cubic AlRh2Mn [Fm-3m], (1 1 0) facet, 6.3 Å slab
functional: r2SCAN+rVV10
calculated band gap: 0.00 eV

monoclinic Al7Ga2W2 [C2/m]
functional: HISS+SOC
calculated band gap: 0.00 eV

tetragonal ordered Ba0.5Sr1.5Zn [P4mm], (1 1 0) facet, 11.1 Å slab
functional: hybrid DFT (HSE06)
calculated band gap: 0.00 eV

Ta2Pt [I4/mcm], (100) surface, 12.7 Å film
functional: mTASK
calculated band gap: 0.00 eV

tetragonal Pd2NpGe2 [I4/mmm], (1 0 0) facet, 6.2 Å slab
functional: DFT-LDA
calculated band gap: 0.00 eV

NbMo3 [Immm]
functional: optPBE-vdW
calculated band gap: 0.00 eV

orthorhombic NbMg2As3 [Cmc21]
functional: sX-LDA
calculated band gap: 0.00 eV

tetragonal Al5Co4Ir [P4/mmm], (1 1 0) facet, 4.1 Å slab
functional: hybrid DFT (HSE06)
calculated band gap: 0.00 eV

NbHf3VC5, (010)-oriented slab, ~9 Å thick, indexed on the ordered crystal's axes, outermost Nb replaced by Ta
functional: DFT (r2SCAN)
calculated band gap: 0.00 eV

ScAl2 [P63/mmc], (10-10) surface, 9.2 Å film
functional: HISS
calculated band gap: 0.00 eV
experiment: bulk ScAl2 (C15 (Cu2Mg type), Fd-3m): band gap 0 eV (a metal, no gap)

hexagonal PtPdGe [P63mc], (10-10) facet, 3.5 Å slab
functional: hybrid DFT (HSE06)
calculated band gap: 0.00 eV

Ba2SrCl6 [Immm], (100) surface, 10.1 Å film
functional: hybrid DFT (HSE06)
calculated band gap: 5.94 eV

Tl4InBr5 [I4/m], (100) surface, 15.5 Å film
functional: HSE12s+SOC
calculated band gap: 2.44 eV

tetragonal ZrSr2S2Te2 [I4/mmm]
functional: N12
calculated band gap: 0.00 eV

triclinic ordered Ba0.75Sr0.25LaNSe [P1]
functional: hybrid DFT (HSE06)
calculated band gap: 2.19 eV

tetragonal AuPd2Fe [P4/mmm]
functional: HSE12s
calculated band gap: 0.00 eV

tetragonal Zn3AuAgRh [I4/mmm]
functional: HSE03
calculated band gap: 0.00 eV

orthorhombic AuVTi2 [Ama2]
functional: HSE12s
calculated band gap: 0.00 eV

orthorhombic InSr2As2 [Cmc21], (1 0 0) facet, 8.6 Å slab
functional: hybrid DFT (HSE06)
calculated band gap: 0.77 eV

monoclinic In2ZnCu2SeS4 [Cm]
functional: DFT (r2SCAN)
remark: doubtful: the gap is so narrow that the bands may be crossed or inverted
calculated band gap: 0.14 eV

hexagonal InV4C2Sb [P-6m2], (11-20) facet, 4.6 Å slab
functional: HISS
calculated band gap: 0.00 eV

trigonal Ga2Cu2LaMg [P-3m1]
functional: DFT-LDA
calculated band gap: 0.00 eV

tetragonal Cu8Rh2TiTa [P-4m2]
functional: BEEF-vdW
calculated band gap: 0.00 eV

tetragonal Y3PSb2 [I4/mmm]
functional: hybrid DFT (HSE06)
calculated band gap: 0.00 eV

Mg3Ni2PdGa3 [P-6]
functional: DFT (r2SCAN)
calculated band gap: 0.00 eV

monoclinic PtSn2S6 [C2/m]
functional: r2SCAN+D3(BJ)
calculated band gap: 1.56 eV

CuSO4 [P21/m], sheet, 2 layers
functional: HSE06+D3(BJ)
remark: not the ground state
calculated band gap: 3.44 eV

tetragonal In2AgAsTe2 [I-4m2]
functional: DFT (r2SCAN)
remark: doubtful: the gap is so narrow that the bands may be crossed or inverted
calculated band gap: 0.08 eV

monoclinic NbRb2Br2I4 [C2/m]
functional: hybrid DFT (HSE06)
remark: doubtful: a missing or small moment may come from starting with too little spin, or none
calculated band gap: 0.00 eV

Sc3RuAg2 [P4/mmm]
functional: AM05
calculated band gap: 0.00 eV

rhombohedral Zn2Pt3 [R-3m], (0001) facet, 10.6 Å slab
functional: hybrid DFT (HSE06)
calculated band gap: 0.00 eV

monoclinic HgBa2AsSb [P21/m], (0 1 0) facet, 9.4 Å slab
functional: HLE16
calculated band gap: 1.34 eV